r2SCAN meta-GGA run on K2TlAsCl6 (No. 146), neutral Tl self-interstitial (Tl_{i}), 30 atoms/cell finished: largest shift of a host atom = 1.609 Å
r2SCAN meta-GGA run on CaAu6Zn6 (No. 191), neutral interstitial H (H_{i}), 39 atoms/cell finished: largest shift of a host atom = 0.523 Å
r2SCAN meta-GGA run on Bi2WO6 (No. 136), neutral interstitial H (H_{i}), 36 atoms/cell finished: largest shift of a host atom = 0.388 Å
r2SCAN meta-GGA run on Cd4Zn3S5Te2 (No. 160), neutral interstitial Cu (Cu_{i}), 42 atoms/cell finished: largest shift of a host atom = 0.117 Å